According to HSE06 on r2SCAN+rVV10 geometries, B1-phase AlN with B occupying 2.08% of cation sites (stress-free, one quasi-random Al47BN48 cell) (remark: this method missed its lab check) has a theoretical band gap (counting any defect levels) of 4.9 eV. At the transition-state theory on ωB97M(2)//PBE0-D3(BJ) level, the gas-phase reaction SiMe(NMe2)3 + HF → SiF(NMe2)3 + CH4 (remark: not checked against measurements; the barrier from the reactants' complex may be much higher) shows a log10 of the pseudo-first-order rate constant in s⁻¹ at 100 Pa of co-reactant and 200 °C of -15.2, a log10 of the pseudo-first-order rate constant in s⁻¹ at 100 Pa of co-reactant and 300 °C of -12.2 and a log10 of the pseudo-first-order rate constant in s⁻¹ at 100 Pa of co-reactant and 400 °C of -10.1.